{"compound": "parallel bilayer of H-WTe2 on HfS2 midway between AbC AbA and AbC BcB stacking", "system": "stacking listed bottom to top, anions in uppercase, layers strained to a common in-plane lattice constant", "method": "optB86b-vdW", "remark": "not checked against measurements; rough, as the gap is nearly or fully closed; sensitive to the choice of valence shells", "energy relative to AbC AbA stacking [meV per unit cell]": 20.89, "interlayer spacing between the facing atomic planes [Å]": 3.313}